Simulation summary

Crystal, Space group, Case, Method, Remark, Result
TaRu3IrCo3, "P-4m2, no. 115", -, vdW-DF3-opt2, -, N(E) within ~0.4 eV of E_F 1.179 states/eV per atom
Ca3GaO, "Pm-3m, no. 221", "Ge atom occupying a Ga lattice site, 1/8 substitution", r2SCAN-L, doubtful, N(E) within ~0.4 eV of E_F 0.515 states/eV per atom
Sc2ZrCoCu2Al3, "Amm2, no. 38", "neutral Sc vacancy, 36-atom host supercell", r²SCAN, -, N(E) within ~0.4 eV of E_F 0.779 states/eV per atom
TaAl2, "Pnma, no. 62", "Ti atom occupying a Ta lattice site, 1/8 substitution", GGA-PBEsol, -, N(E) within ~0.4 eV of E_F 0.405 states/eV per atom
Co3Cu4, R-3m, -, LDA, -, N(E) within ~0.4 eV of E_F 0.999 states/eV per atom; spin polarization ratio near the Fermi energy -58.38 %; largest local magnetic moment (spin contribution) 1.499 μ_B
HfZr5C3O2, "Cm, no. 8", -, GGA-PBEsol, -, N(E) within ~0.4 eV of E_F 0.287 states/eV per atom; isotropic shear modulus μ (Hill approximation) 119.8 GPa; Young's modulus E in the Hill approximation 299.5 GPa; excess enthalpy over a mechanical mixture of C2/m Zr6C3O2 and C2/m Hf6C3O2 -2.511 meV/atom; Poisson's ratio (Hill) 0.250; longitudinal sound velocity v_l (polycrystalline) 6.725 km s⁻¹
BaAuAl6, "P4/mmm, no. 123", "neutral Au-on-Al antisite (5-fold site), 32-atom host supercell", r2SCAN+SOC, -, N(E) within ~0.4 eV of E_F 0.254 states/eV per atom
Ca2Cu4PtGe3, C222, -, r2SCAN+SOC, -, N(E) within ~0.4 eV of E_F 0.375 states/eV per atom